Q: What does vdW-DF give for ordered Pd2In0.5Ga2.5 in Cm (under +4.5% shear between [010] and [100])?
A: The theoretical Eg is 0.00 eV.

Q: What does HSE06+BSE give for SrF2 in P4/nmm?
A: The exciton binding energy (lowest direct state) is 1.349 eV, the excitation energy of the lowest-lying bright excitonic state is 7.423 eV and the n at 589 nm including e–h interaction is 1.583.
In experiments on SrF2 (Fm-3m), the refractive index is 1.4367 (at 656.2 nm, 288 K).